DFT results

* Na₂MgSnTe₄ in C2, no. 5: r2SCAN+rVV10 G 11 GPa, Young's modulus E 26 GPa
* CuHg2AlTe4 in I-4: r2SCAN density 6.68 g/cm3, E_compound − E_competing phases -2 meV/atom, energy of cohesion 2.50 eV per atom
* Mg₅Se₄S in Immm, no. 71: HSE06 average volume per atom 19.9 Å^3/atom
* HfTi3N in Pmn21, (021) surface: r2SCAN surface formation energy 2.21 J/m2
* Ba₇TiO₂(O₂)₇ in Cm, no. 8: PBEsol average volume per atom 15.9 Å^3/atom
* AgZnGaTe₃ in C222₁, no. 20: HSE06 theoretical E_gap 1.39 eV
* Mn₂NbS₆ in C2/m, no. 12: r2SCAN+rVV10 interlayer sliding barrier 2.38 meV/Å^2
* K2ZrTe3 in P21/c: HSE06 theoretical lowest direct bandgap 0.74 eV, theoretical Eg^SOC 0.63 eV
* Sr₂Bi₂S₅ in Pnma, no. 62: HSE06 theoretical E_gap 2.13 eV
* Er4Pb2C in I4/mmm: r2SCAN (remark: 4f moments left out) net spin moment 0.00 μB per atom
* Nb₃GaN in Cmcm, no. 63: the RPA on formation and cohesion (on r2SCAN's orbitals) formation energy from exact exchange plus RPA correlation (EXX+RPA) -0.77 eV per atom, RPA cohesive energy 6.45 eV per atom
* Sc₄ZrN₅(101) in C2/m, no. 12: r2SCAN surface formation energy 1.45 J/m2
* orthorhombic zinc tin nitride in Pna2₁, no. 33: r2SCAN (remark: no self-trapped carrier was found) self-trapping energy for holes 0.00 eV
* Co₃Ni₇(112̄) in C2/m, no. 12: r2SCAN adsorption energy E_ads of C at the r2SCAN level 2.503 eV, r²SCAN adsorption energy of CH₃ 0.32 eV, r2SCAN adsorption energy of C relative to that of CH₃ 2.18 eV
* Sr₄Ca₃Al₅ in P6₃/mmc, no. 194: r2SCAN+rVV10 heat of formation -0.07 eV per atom
* Sr3Ta4O12 in Im-3: r2SCAN average volume per atom 13.4 Å^3/atom
* Ta₄MoC₄(001) in I4/m, no. 87: the study of adsorption in BEEF-vdW (on RPBE's structures) BEEF-vdW uncertainty in the adsorption energy of CO 0.31 eV
* Ag16Sn7MoSe16S8 in Pm: r2SCAN+rVV10 (remark: the magnetic order is undecided) net spin moment 0.04 μB per atom
* ZrReFe in Amm2, no. 38: r2SCAN maximum local magnetic moment 2.69 μB, spontaneous magnetization 0.00 T, modulus of the electron spin polarization P(EF) 0.00 %, ferromagnetic stabilization energy relative to the lowest competing magnetic order -37 meV per magnetic atom
* normal spinel Mg2TiO4 in Fd-3m: r2SCAN density 3.62 g/cm3, E_compound − E_competing phases 0 meV/atom, energy of cohesion 5.95 eV per atom; vs expt.: density 3.53 g/cm³ (298 K)
* Mg₂RhZn₃ in R3̄m, no. 166: r2SCAN density 6.15 g/cm3, E_compound − E_competing phases -71 meV/atom, energy of cohesion 2.61 eV per atom, DOS at EF 0.38 per eV per atom
* Cu₄ZrTe₄(101) in I4̄2m, no. 121: r2SCAN+rVV10 valence band maximum below the vacuum level 4.87 eV
* ZrPdCu in I4mm, no. 107: r2SCAN bulk modulus B 153 GPa
* Mg2Ti3O8 in P63mc: HSE06 (on a learned potential's structures, which DFT didn't relax again where its forces were small, with any size correction from that potential's own relaxations, and in HSE06's lattice) HSE06 diffusion barrier for interstitial copper along the most favourable path 1.412 eV